| crystal | space group | system | functional | result |
|---|---|---|---|---|
| alpha-quartz SiO2 | P3221 | C on Si's site next to Mg on Si's site, charge -1, spin 1/2, about C1 symmetry, nucleus: C with 3 O at 1.21 to 1.32 Å, part of the defect, 2.55 Å from the atom with the most spin | PBEsol on HSE06 geometries | isotropic ¹³C hyperfine coupling constant -0.23 MHz; axial component b of the carbon-13 hyperfine tensor (A∥ = a + 2b) 0.77 MHz; spin density integrated over the atom's Voronoi cell -0.001 electrons |
| Ga1 In1 O4 Zn1 | P2/m | Hf_In–V_Ga complex, Ga and Zn ordered in rows, charge -1, spin 1/2, on the In site with 6 O at a mean 2.19 Å, about C1 symmetry, nucleus: Hf with 7 O at 1.97 to 2.41 Å, part of the defect, 4.5 Å from the atom with the most spin | r2SCAN on HSE06 geometries | spin density integrated over the atom's Voronoi cell 0.000 electrons |